- gas-phase reaction MoO2(acac)2 + NH3 → MoO2(NH2)(acac) + Hacac, acac: acetylacetonato: r2SCAN-D4//PBE0-D3(BJ) (remark: not checked against measurements) enthalpy change of the reaction at 298 K 68.8 kJ mol⁻¹
- gas-phase dissociative electron attachment e⁻ + HfBr(NMe2)3 → Hf(NMe2)3 + Br⁻: PBE0-D3(BJ)//ωB97X-D3(BJ) (remark: not checked against measurements) thermochemical threshold at 0 K 1.72 eV
- Ir [Fm-3m], O–vacancy complex, vacancies in thermal equilibrium, O$_{2}$ partial pressure of 1 bar, neglecting compound formation: DFT-r2SCAN (remark: not checked against measurements) log10 of the equilibrium concentration of dissolved O in atoms per host atom at 100 °C -29.4, log10 of the equilibrium concentration of dissolved O in atoms per host atom at 400 °C -18.1, log10 of the equilibrium concentration of dissolved O in atoms per host atom at 800 °C -12.7
- gaseous WO2, name: tungsten dioxide: ωB97M-V//ωB97X-D3(BJ) (remark: spin-contaminated) lowest-energy spin multiplicity 1
- α-GaN, Ge$_{N}$ center, charge +2, spin 3/2, about C3v symmetry, nucleus: N with 4 Ga at 1.90 to 1.96 Å, 3.32 Å from the atom with the most spin, mean of 3 alike: DFT-HSE06 ¹⁴N Fermi contact hyperfine constant 3.08 MHz, ¹⁴N dipolar HFCC A$_{dip}$ (A∥ = A$_{iso}$ + 2A_dip) 1.42 MHz, ¹⁴N nuclear quadrupole coupling constant 0.46 MHz, quadrupole asymmetry parameter 0.84, ∫(ρ↑ − ρ↓) dV over the atom's Voronoi cell 0.075 electrons, s contribution to the site's PAW-sphere spin magnetisation 0.004 electrons
- bare W(110) versus amorphous SiO2 with 4.1 OH per nm², initial uptake of trichloro(cyclopentadienyl)hafnium after the inhibitor acetic acid (100 Pa; a full layer wherever it stays), precursor at 10 Pa: transition-state theory on optB88-vdW//r2SCAN+rVV10 (no better than guessing on published processes) (remark: r2SCAN+rVV10 missed its lab check on sticking probabilities; first steps on ideal surfaces, not a film's selectivity; one patch of a glass that a learned potential made; the limits are for a further step that takes 1 s or no time; the slab has a lower form; this approach missed its lab check on selectivity; uptake on SiO2 may be too high; uptake on W(110) is rough) lower limit of log10 of the uptake-rate ratio W(110)/SiO$_{2}$ at 150 °C -25.0, upper limit of log10(R_W(110)/R_SiO$_{2}$) for uptake at 150 °C -17.9
- O-deficient site (V_O) with added H close to the a-HfO$_{2}$/a-In$_{3}$GaZn$_{2}$O$_{8}$ interface, 1.2 angstroms inside the In$_{3}$GaZn$_{2}$O$_{8}$ (amorphous) from interface 1: HISS (remark: one site in one model; shallow levels aren't counted; the passivant doesn't stay bonded at the defect; a nearby site is lower; a lower state of another sort isn't counted; includes a wider rearrangement of the stack; its depth differs with its charge) stable charge state q at E$_{F}$ = E$_{V}$ (amorphous In$_{3}$GaZn$_{2}$O$_{8}$) 3 e, defect charge state with the Fermi level at the conduction band edge of amorphous In$_{3}$GaZn$_{2}$O$_{8}$ 1 e
- H_i in a-InGaZnO$_{4}$ (quench rate 3 K/ps): HISS (remark: a learned potential made the glass; not checked against measurements; only 11 of 32 sites gave a value; in r2SCAN it would probably ionise first at some sites; a larger cell would probably lower r2SCAN's barrier at most sites) standard deviation over sites of the lowest single-hop barrier, charge -1, from H on metal to a hydroxyl 0.51 eV
- amorphous In-Ga-Zn oxide (In:Ga:Zn = 4:1:1), In atom (bonded to 6 O; 3.04 Å from the defect) at interstitial H (charge +1; as a hydroxyl; nearest metals In at 2.7 Å, In at 2.7 Å, In at 2.8 Å, In at 3.0 Å and In at 3.1 Å): DFT-r2SCAN (remark: such values missed their lab check, which had only other elements; a learned potential made the glass; the structure isn't a minimum in HSE06; includes a lasting rearrangement of the glass) QCC C_Q for In-115 267 MHz, η (EFG) 0.25
- wurtzite AlN with Zn on 4.17% of the cation sites and Ti on 4.17% of the cation sites, stress-free, one quasi-random Al44Zn2Ti2N48 cell: r2SCAN+rVV10 effective coordination number around N 4.0, mean bond length around N 1.894 angstrom
- α-quartz SiO$_{2}$, Pd$_{Si}$ center: DD-RSH-CAM (remark: less sure for a partly filled d or f shell; a charge may not be stable; the host's gap may be too wide) (3-/2-) charge transition level above the VBM 10.10 eV, (3-/2-) charge transition level below the CBM 0.82 eV, (4-/3-) charge transition level above the VBM 10.13 eV, (4-/3-) charge transition level below the CBM 0.80 eV
- bare, unpassivated (-111) surface of the monoclinic polymorph of HfO$_{2}$, C atom (in C2H6N; bonded to 3 H and N; C-N 1.47 Å) of the adsorbed product of the step SiMe3(NMe2) → SiMe3* + NMe2*, adsorbed at a surface density of 0.76 × 10¹⁴ per cm²: PBEsol ΔSCF on r2SCAN+rVV10 geometries (remark: its lab check passed, but had no case like this; the product may have lower forms) C 1s XPS binding energy referred to the vacuum level of the surface before adsorption and calibrated to a single measured peak 290.02 eV
- clean TiN(100), reaction Mo(NMe2)4 → C8H23MoN4* + H* (by C-H scission, on the surface's metal atoms; Mo(NMe2)4 = tetrakis(dimethylamido)molybdenum) at a full inhibitor layer of bis(dimethylamino)dimethylsilane (bound by SiMe2(NMe2)2 → SiC4H12N* + C2H6N*; 1.1 per nm²), less one molecule per cell,, supercell area 1.78 nm², p$_{gas}$ = 10 Pa: transition-state theory on optB88-vdW//r2SCAN+rVV10 (remark: not checked against measurements; with estimated vibrations) log10 of the net turnover frequency in s⁻¹ at 150 °C, neglecting competing reactions -13.9, log10 of the net turnover frequency in s⁻¹ at 250 °C, neglecting competing reactions -8.7, log10 of the net turnover frequency in s⁻¹ at 350 °C, neglecting competing reactions -5.2
- NaCl [Fm-3m], (211) surface plane, 16.0 Å thick slab, stepped cut, 7.92 × 9.69 Å surface cell: DFT-r2SCAN (remark: may be a surface state) ionization potential (IP) of the highest occupied state 7.22 eV
- (Ga, Li) co-doped rutile TiO$_{2}$ (1 Ti-site Ga and 1 interstitial Li in 8 f.u.), lowest-energy configuration found, zero stress, space group P-1, axes of the ideal rutile cell with a ≤ b: DFT (LDA) (remark: not checked against measurements) lattice constant a 4.518 angstrom, b 4.652 angstrom, unit cell parameter c 2.912 angstrom, V$_{cell}$/Z 30.59 Å3, maximum lattice angle deviation from 90° 0.3 degrees
- the gas-phase ion-pair formation e⁻ + TeO2F → TeOF⁺ + O⁻ + e⁻: B2GP-PLYP-D3(BJ)//ωB97X-D3(BJ) (remark: not checked against measurements) thermochemical threshold at 0 K 10.28 eV
- the gas-phase dissociative electron attachment e⁻ + CoCp(CNMe) → Co(CNMe) + Cp⁻, CNMe: methyl isocyanide: ωB97M-V//ωB97X-D3(BJ) (remark: not checked against measurements; spin-contaminated) thermochemical threshold at 0 K 2.03 eV
- antipolar orthorhombic (Pbca) HfO2 with Sc on 6.25% of the cation sites and F on 3.12% of the anion sites, stress-free, one quasi-random Hf30Sc2O62F2 cell: r2SCAN+rVV10 (remark: not checked against measurements) relative energy (polar Pca2_1 phase = 0) -18.2 meV per formula unit
- Al$_{2}$Pt [Fm-3m], H$_{i}$ center, lowest-energy site, H coordinated by 1 Pt, relative to gas-phase H$_{2}$: DFT-r2SCAN (remark: not checked against measurements) E$_{sol}$ (no ZPE) 0.68 eV, solution energy E$_{sol}$ including zero-point energy 0.70 eV
- clean (0001) surface of ruthenium, surface Ru atom (bonded to 9 Ru, and to C of the adsorbate; level with the adsorbate-free surface's top heavy atom; one of 4 alike) beside intact adsorbed PhSH, adsorbed at a surface density of 0.99 × 10¹⁴ per cm²: RPBE ΔSCF on r2SCAN+rVV10 geometries (remark: its lab check passed, but had no case like this; at best metastable, as a reacted form is lower) binding energy E$_{b}$ of the ruthenium 3d5/2 level with respect to the Fermi energy after calibration to one experimental line 279.74 eV, Ru 3d5/2 core-level shift with respect to the substrate line -0.25 eV
- C₃≡Si• defect near the nitrided SiO$_{2}$/4H-SiC interface on the (0001) and (000-1) faces, 0.7 Å into the 4H-SiC from interface 1, the Si face, (0001), of 4H-SiC against nitrided SiO2, total charge 0, reaction: Si• + H2 → Si-H + H: HSE06 + transition-state theory with a kT/h prefactor (remark: one path at one site in one model; this method missed its lab check) decadic logarithm of the forward rate constant in 1/s, corrected for zero-point energy, at 125 °C 6.4, decadic logarithm of the forward rate constant in 1/s, corrected for zero-point energy, at 400 °C 9.3
- single gas-phase pair of neutral P and Tl atoms, different orbitals for different spins, lowest state found: scalar-relativistic r2SCAN mean-square total spin ⟨S²⟩ at a distance of 2 Å 2.01, mean-square total spin ⟨S²⟩ at a distance of 2.2 Å 2.01, mean-square total spin ⟨S²⟩ at a distance of 2.4 Å 2.02
- a-SiO$_{2}$ with OH:Si = 1:6 (Si$_{36}$O$_{75}$H$_{6}$ cell), one H2 molecule, most favorable site in one cell, center to nearest glass atom 3.14 Å before insertion, shortest contact after insertion 2.93 Å for H–O: PBE0-D3(BJ) on r2SCAN+rVV10 geometries (remark: not checked against measurements; the glass is a bond-switching model) solution energy (relative to the free gas, negative if bound) -0.16 eV
- AlN [F-43m], ISF lying in the (111) plane: LDA on r2SCAN geometries −eΔφ across the fault, going toward the cation face (φ = electrostatic potential) 0.485 eV